Computed values

Mo(CO)6 adsorbed on a free monolayer of h-BN, coverage 0.74 per nm², intact | r²SCAN+rVV10 | shortest nonbonded distance from O of the adsorbed species to B of the substrate surface 3.22 Å